When the reaction SiCl2(g) + H* → SiHCl2* (insertion in a surface bond) at a surface Si atom on Si(001)-(2×1):H at an in-plane strain of +3.0% (2.51 nm² supercell) is calculated with rev-vdW-DF2//r2SCAN+rVV10 (remark: not checked against measurements), the adsorption energy before reaction (negative if bound) is -0.63 eV and the reaction energy (from the separated reactants to the product) is -1.76 eV.